compound; symmetry; theory; remark; energy of mixing from MoCo3 and WCo3 in the I4/mmm structure [meV/atom]
orthorhombic intermetallic MoWCo₆; No. 65; LDA; doubtful: it includes the strain energy of another functional's geometry; -0.039